At the GFN1-xTB (tight binding) level, a two-dimensional crystal of GaN shows a mean in-plane Young's modulus of the sheet of 59.49 N/m.